Simulation summary

Task: estimate the HSE06 result for neutral interstitial Cu in K₂AgCuF₆ (I4/mmm) (30 atoms per supercell, pure elements as reference) (remark: doubtful: it includes the strain energy of another functional's geometry).
Answer: formation energy -0.10 eV